HSE06 run on 3C-carborundum (F-43m), (V_C + V_C) complex, 3C polytype, charge +1, spin 1/2, about Cs symmetry, nucleus: C with 4 Si at 1.87 to 1.90 Å, 1.87 Å from the atom with the most spin, mean of 2 alike, the lower in isotropic coupling's size of 2 such finished: smallest-magnitude principal component of the carbon-13 HFC tensor = 9.00 MHz, middle principal component of the carbon-13 HFC tensor (ordered by magnitude) = 9.40 MHz, largest-magnitude principal component of the carbon-13 HFC tensor = 15.5 MHz, core-polarization correction to the ¹³C Fermi-contact hyperfine coupling = -1.78 MHz
HSE06 run on cubic diamond (carbon), H_i, charge 0, spin 1/2, about D3d symmetry, nucleus: C with 4 C at 1.48 to 1.55 Å, 1.48 Å from the atom with the most spin, mean of 6 alike finished: smallest-magnitude principal component of the carbon-13 HFC tensor = -15.0 MHz, middle principal component of the carbon-13 HFC tensor (ordered by magnitude) = -16.4 MHz, largest-magnitude principal component of the carbon-13 HFC tensor = -17.5 MHz, core-polarization correction to the ¹³C Fermi-contact hyperfine coupling = 2.16 MHz
HSE06 run on diamond cubic elemental silicon, (Sb_Si + C_i) complex, charge +2, spin 1/2, about Cs symmetry, nucleus: C with 3 Si at 1.77 to 1.85 Å, part of the defect and with the most spin finished: smallest-magnitude principal component of the carbon-13 HFC tensor = 6.66 MHz, middle principal component of the carbon-13 HFC tensor (ordered by magnitude) = 6.98 MHz, largest-magnitude principal component of the carbon-13 HFC tensor = 153 MHz, core-polarization correction to the ¹³C Fermi-contact hyperfine coupling = -58.1 MHz
HSE06 run on alpha-quartz silicon(IV) oxide, (C_Si + Ga_Si) complex, charge 0, spin 1/2, about C1 symmetry, nucleus: C with 3 O at 1.23 to 1.31 Å, part of the defect, 2.56 Å from the atom with the most spin finished: smallest-magnitude principal component of the carbon-13 HFC tensor = -0.88 MHz, middle principal component of the carbon-13 HFC tensor (ordered by magnitude) = -1.06 MHz, largest-magnitude principal component of the carbon-13 HFC tensor = 1.90 MHz, core-polarization correction to the ¹³C Fermi-contact hyperfine coupling = 0.01 MHz
HSE06 run on beta-trisilicon tetranitride, (B_Si + C_Si) complex, charge 0, spin 1/2, about C1 symmetry, nucleus: C with 3 N at 1.34 to 1.44 Å, part of the defect, 2.57 Å from the atom with the most spin finished: smallest-magnitude principal component of the carbon-13 HFC tensor = -0.47 MHz, middle principal component of the carbon-13 HFC tensor (ordered by magnitude) = -0.79 MHz, largest-magnitude principal component of the carbon-13 HFC tensor = 1.96 MHz, core-polarization correction to the ¹³C Fermi-contact hyperfine coupling = -0.16 MHz